According to HSE, tetragonal TlEuMo₂O₈ (P4/nnc) has a calculated direct gap Eg^dir of 2.94 eV.
At the HSE level, cubic MgHg₃Se₄ (P4̄3m) shows a calculated direct gap Eg^dir of 0.76 eV, a calculated electronic band gap Eg with SOC included of 0.64 eV and a calculated smallest direct gap including spin–orbit coupling (SOC) of 0.64 eV.
According to HSE, C32H28Cu2N4O12 (P-1) has a calculated direct gap Eg^dir of 4.01 eV.
According to HSE, trigonal Cr₂Se₃S (P3m1) has a calculated direct gap Eg^dir of 0.55 eV.
At the HSE level, rhombohedral LiTlSn₂Br₆ (R3) shows a calculated direct gap Eg^dir of 2.37 eV, a calculated electronic band gap Eg with SOC included of 2.20 eV and a calculated smallest direct gap including spin–orbit coupling (SOC) of 2.23 eV.
According to HSE, orthorhombic Li₂Tl₂GeTe₄ (Fmm2) has a calculated direct gap Eg^dir of 1.01 eV, a calculated electronic band gap Eg with SOC included of 0.80 eV and a calculated smallest direct gap including spin–orbit coupling (SOC) of 0.83 eV.
According to HSE, tetragonal Rb₂FeCl₄ (I4/mmm) has a calculated direct gap Eg^dir of 4.03 eV.
According to HSE, triclinic C₅H₁₃KN₂O₉P₂ (P1̄) has a calculated direct gap Eg^dir of 5.47 eV and a calculated electronic band gap Eg with SOC included of 5.47 eV.
According to HSE, orthorhombic ZnNiSiO₄ (Cmcm) has a calculated direct gap Eg^dir of 4.86 eV.
According to HSE, monoclinic Na₃TmBi₂Se₆ (C2/m) (remark: 4f levels left out) has a calculated direct gap Eg^dir of 2.62 eV.
At the HSE level, C10H16N6NiO6 (P21/c) shows a calculated direct gap Eg^dir of 3.07 eV.
At the HSE level, rhombohedral K2LiAlF6 (R-3m) shows a calculated direct gap Eg^dir of 9.92 eV and a calculated electronic band gap Eg with SOC included of 9.92 eV.